DFT (r2SCAN) gives monoclinic Co2CuPtTi2Si6 in No. 6 a mean bond length between the Ti site and its 8 nearest neighbours of 2.680 Å.